Simulation summary

When V_O + 2 H near the a-Al<sub>2</sub>O<sub>3</sub>/a-InGaZnO<sub>4</sub> interface (0.4 Å into the a-Al<sub>2</sub>O<sub>3</sub> from interface 2) is calculated with HISS (remark: one site in one model; includes a wider rearrangement of the stack; an unsure charge correction; a lower structure may be missing; the passivant doesn't stay bonded at the defect; not checked against measurements), the energy required to remove 2 H as free atoms, with E<sub>F</sub> at the VBM of amorphous InGaZnO<sub>4</sub> is 11.92 eV and the total binding energy with respect to 2 isolated H atoms (positive = stable), Fermi level at the middle of the a-InGaZnO<sub>4</sub> band gap is 8.37 eV.
When V_O + 2 H near the a-Al<sub>2</sub>O<sub>3</sub>/a-InGaZn<sub>4</sub>O<sub>7</sub> interface (6.4 Å into the a-InGaZn<sub>4</sub>O<sub>7</sub> from interface 1) is calculated with HSE (remark: one site in one model; a lower structure may be missing; the passivant doesn't stay bonded at the defect; a nearby site is lower; a lower state of another sort isn't counted; includes a wider rearrangement of the stack; not checked against measurements), the binding energy against dissociation into 2 free H atoms (positive = bound), with charge +2 conserved is 6.37 eV.